Simulation summary

With r2SCAN+rVV10 with HSE06 band edges, we obtain for P$\bar{6}$2m TaN(11$\bar{2}$0)/P4mm PbTiO$_3$(100) (remark: this method failed a lab check: a barrier's change between two metals on one substrate) a Schottky barrier Φ$_n$ of 0.819 eV and a Schottky barrier Φ$_p$ of 2.04 eV.
With r2SCAN+rVV10 with HSE06 band edges, we obtain for P6$_3$/mmc Be(0001)/I$\bar{4}$2m Cu$_2$HgSiTe$_4$(001) (remark: this method failed a lab check: a barrier's change between two metals on one substrate) a Schottky barrier Φ$_n$ of 0.533 eV and a Schottky barrier Φ$_p$ of 0.160 eV.
With r2SCAN+rVV10 with HSE06 band edges, we obtain for monolayer PdSe2 on In(001) (remark: the sheet didn't stay whole; this method failed a lab check: a barrier's change between two contacts, against spectra) a Schottky barrier Φ$_n$ of 0.635 eV and a Schottky barrier Φ$_p$ of 1.61 eV.
With r2SCAN+rVV10 with HSE06 band edges, we obtain for Im$\bar{3}$m W(100)/Fm$\bar{3}$m NaBr(100) (remark: this method failed a lab check: a barrier's change between two metals on one substrate) a Schottky barrier Φ$_n$ of 0.595 eV and a Schottky barrier Φ$_p$ of 4.74 eV.
With r2SCAN+rVV10 with HSE06 band edges, we obtain for P6$_3$/mmc C(0001)/Fm$\bar{3}$m K$_2$O(111) (remark: this method failed a lab check: a barrier's change between two metals on one substrate) a Schottky barrier Φ$_n$ of 2.52 eV and a Schottky barrier Φ$_p$ of 0.692 eV.
With r2SCAN+rVV10 with HSE06 band edges, we obtain for the Al(001)–BeO(11$\bar{2}$0) interface a Schottky barrier Φ$_n$ of 4.55 eV.
With r2SCAN+rVV10 with HSE06 band edges, we obtain for the TiAl(101)–TiO2-terminated SrTiO$_3$(001) interface a Schottky barrier Φ$_n$ of 0.0452 eV.
Calculations on Cmce Ga(001)/Fm$\bar{3}$m MgO(100), lattice match 2 with r2SCAN+rVV10 with HSE06 band edges (remark: this method failed a lab check: a barrier's change between two metals on one substrate) yield a Schottky barrier Φ$_n$ of 3.25 eV and a Schottky barrier Φ$_p$ of 3.45 eV.
With r2SCAN+rVV10 with HSE06 band edges, we obtain for Fm$\bar{3}$m NbC(100)/P6$_3$mc AlN(10$\bar{1}$0) (remark: this method failed a lab check: a barrier's change between two metals on one substrate) a Schottky barrier Φ$_n$ of 3.02 eV and a Schottky barrier Φ$_p$ of 2.62 eV.
With r2SCAN+rVV10 with HSE06 band edges, we obtain for P6$_3$/mmc AuSn(10$\bar{1}$1)/F$\bar{4}$3m GaN(100) (remark: this method failed a lab check: a barrier's change between two metals on one substrate) a Schottky barrier Φ$_n$ of 0.503 eV and a Schottky barrier Φ$_p$ of 2.50 eV.
With r2SCAN+rVV10 with HSE06 band edges, we obtain for Pm$\bar{3}$m LaPb$_3$(111)/F$\bar{4}$3m BAs(111)B (remark: this method failed a lab check: a barrier's change between two metals on one substrate) a Schottky barrier Φ$_n$ of 1.53 eV and a Schottky barrier Φ$_p$ of 0.220 eV.
With r2SCAN+rVV10 with HSE06 band edges, we obtain for Pm$\bar{3}$m NbIr$_3$(100)/F$\bar{4}$3m CuI(100) (remark: this method failed a lab check: a barrier's change between two metals on one substrate) a Schottky barrier Φ$_n$ of 2.00 eV and a Schottky barrier Φ$_p$ of 0.555 eV.
Calculations on I4/mcm CuAl2(110) on P63mc AlN(11-20), fit 2 with r2SCAN+rVV10 with HSE06 band edges (remark: this method failed a lab check: a barrier's change between two metals on one substrate) yield a Schottky barrier Φ$_n$ of 2.20 eV and a Schottky barrier Φ$_p$ of 3.45 eV.
With r2SCAN+rVV10 with HSE06 band edges, we obtain for Fm$\bar{3}$m NbN(100)/Fm$\bar{3}$m MgO(100) (remark: this method failed a lab check: a barrier's change between two metals on one substrate) a Schottky barrier Φ$_n$ of 2.84 eV and a Schottky barrier Φ$_p$ of 3.86 eV.
Calculations on a Tl/Ge(110) Schottky junction with r2SCAN with HSE06 band edges yield a Schottky barrier Φ$_n$ of 0.567 eV and a Schottky barrier Φ$_p$ of 0.0851 eV.
With r2SCAN+rVV10 with HSE06 band edges, we obtain for P$\bar{3}$m1 Ta$_2$C(10$\bar{1}$0)/P4$_1$2$_1$2 TeO$_2$(101) (remark: this method failed a lab check: a barrier's change between two metals on one substrate) a Schottky barrier Φ$_n$ of 1.92 eV and a Schottky barrier Φ$_p$ of 2.20 eV.
With r2SCAN with HSE06 band edges, we obtain for a Zr$_5$Si$_3$/GaP(110) Schottky junction (remark: this method failed a lab check: a barrier's change between two contacts on one III–V crystal; this method failed a lab check: a barrier's change between two nitrides or other such compounds on Si or Ge) a Schottky barrier Φ$_n$ of 1.08 eV and a Schottky barrier Φ$_p$ of 1.15 eV.
With r2SCAN+rVV10 with HSE06 band edges, we obtain for P63/mmc Ru(0001) on Fddd Sc2Te3(001) (remark: this method failed a lab check: a barrier's change between two metals on one substrate) a Schottky barrier Φ$_n$ of 0.154 eV and a Schottky barrier Φ$_p$ of 0.175 eV.
Calculations on I4/mmm In(101)/P$\bar{3}$m1 MgI$_2$(0001) with r2SCAN+rVV10 with HSE06 band edges (remark: this method failed a lab check: a barrier's change between two metals on one substrate) yield a Schottky barrier Φ$_n$ of 1.11 eV and a Schottky barrier Φ$_p$ of 3.03 eV.
Calculations on the Ag(111)–LiYF$_4$(112) interface with r2SCAN+rVV10 with HSE06 band edges yield a Schottky barrier Φ$_n$ of 4.13 eV.
Calculations on Pm$\bar{3}$m YPt$_3$(100)/Pm$\bar{3}$m BaZrO$_3$(100) with r2SCAN+rVV10 with HSE06 band edges (remark: this method failed a lab check: a barrier's change between two metals on one substrate) yield a Schottky barrier Φ$_n$ of 1.17 eV and a Schottky barrier Φ$_p$ of 3.51 eV.
Calculations on Bi on BeTe(110) with r2SCAN with HSE06 band edges (remark: this method failed a lab check: a barrier's change between two contacts on one III–V crystal; this method failed a lab check: a barrier's change between two nitrides or other such compounds on Si or Ge) yield a Schottky barrier Φ$_n$ of 1.35 eV and a Schottky barrier Φ$_p$ of 1.06 eV.
Calculations on Fm-3m Ag(111) on P63/mmc BN(0001) with r2SCAN+rVV10 with HSE06 band edges (remark: this method failed a lab check: a barrier's change between two metals on one substrate) yield a Schottky barrier Φ$_n$ of 2.54 eV and a Schottky barrier Φ$_p$ of 2.98 eV.
With r2SCAN with HSE06 band edges, we obtain for a RhGe/InAs(001) Schottky junction (remark: this method failed a lab check: a barrier's change between two contacts on one III–V crystal; this method failed a lab check: a barrier's change between two nitrides or other such compounds on Si or Ge) a Schottky barrier Φ$_n$ of -0.318 eV and a Schottky barrier Φ$_p$ of 0.567 eV.
With r2SCAN+rVV10 with HSE06 band edges, we obtain for P6$_3$/mmc Zn(0001)/P$\bar{3}$1m SrSb$_2$O$_6$(11$\bar{2}$0) (remark: this method failed a lab check: a barrier's change between two metals on one substrate) a Schottky barrier Φ$_n$ of 0.845 eV and a Schottky barrier Φ$_p$ of 4.01 eV.
Calculations on Fm-3m Al(100) on Fd-3m ZnGa2O4(100), fit 2 with r2SCAN+rVV10 with HSE06 band edges (remark: this method failed a lab check: a barrier's change between two metals on one substrate) yield a Schottky barrier Φ$_n$ of 0.178 eV and a Schottky barrier Φ$_p$ of 4.24 eV.
Calculations on R$\bar{3}$m Sb(0001)/P4$_2$/mnm SnO$_2$(101) with r2SCAN+rVV10 with HSE06 band edges (remark: this method failed a lab check: a barrier's change between two metals on one substrate) yield a Schottky barrier Φ$_n$ of -0.0816 eV and a Schottky barrier Φ$_p$ of 2.93 eV.
Calculations on Im-3m Fe(100) on Fm-3m KBr(100) with r2SCAN+rVV10 with HSE06 band edges (remark: this method failed a lab check: a barrier's change between two metals on one substrate) yield a Schottky barrier Φ$_n$ of 1.45 eV and a Schottky barrier Φ$_p$ of 4.07 eV.
Calculations on Pnnm NiSb$_2$(101)/P4$_2$/mnm MgSb$_2$O$_6$(100) with r2SCAN+rVV10 with HSE06 band edges (remark: this method failed a lab check: a barrier's change between two metals on one substrate) yield a Schottky barrier Φ$_n$ of -0.120 eV and a Schottky barrier Φ$_p$ of 3.39 eV.
Calculations on P$\bar{6}$m2 MoC(10$\bar{1}$0)/P$\bar{6}$m2 InSe(0001) with r2SCAN+rVV10 with HSE06 band edges (remark: this method failed a lab check: a barrier's change between two metals on one substrate) yield a Schottky barrier Φ$_n$ of 0.508 eV and a Schottky barrier Φ$_p$ of 0.593 eV.
With r2SCAN+rVV10 with HSE06 band edges, we obtain for Pnnm NiSb$_2$(010)/P6$_3$/mmc K$_3$Sb(0001) (remark: this method failed a lab check: a barrier's change between two metals on one substrate) a Schottky barrier Φ$_n$ of -0.206 eV and a Schottky barrier Φ$_p$ of 1.07 eV.
With r2SCAN+rVV10 with HSE06 band edges, we obtain for the Ru(0001)–monolayer MoTe$_2$ interface (remark: this method failed a lab check: a barrier's change between two contacts, against spectra) a Schottky barrier Φ$_n$ of 0.736 eV and a Schottky barrier Φ$_p$ of 0.639 eV.